| Crystal | Symmetry | Method | Remark | Result |
|---|---|---|---|---|
| CuCr₂N | #59 | r2SCAN-L | doubtful: it includes the strain energy of another functional's geometry | enthalpy of formation -0.09 eV per atom |
| Cd3Zn2Se3TeS | Cm | PBEsol+D3(BJ) | - | harmonic mean of the directional hole effective masses 0.499 m_0 |
| Cd₅MgHg₂Te₈ | #6 | HSE06 hybrid DFT | doubtful: it includes the strain energy of another functional's geometry | enthalpy of formation -0.56 eV per atom |
| AuRhFe₂ | #123 | r2SCAN meta-GGA | - | DOS within ~0.4 eV of EF 0.633 states/eV per atom; electron spin polarization in an energy window around EF -61.56 %; largest on-site spin moment 3.276 μ_B |